With r2SCAN, we obtain for Mg2NiAs2 (space group #194) a shear modulus G of 35.7 GPa, a modulus of elasticity of 93.9 GPa, a Poisson coefficient of 0.31, a mass density of 5.00 g/cm3, a bulk modulus of 80.5 GPa and a universal elastic anisotropy index of 0.80.
Calculations on Pb10O4(BO3)3I3 (space group #9) with r²SCAN shifted to the HSE06 gap yield a n∞ of 2.22, an optical permittivity ε_opt of 4.94, an index of refraction n for 589 nm light of 2.33, a static electronic birefringence of 0.060, a Δn at 589 nm of 0.075 and a V-number of 16.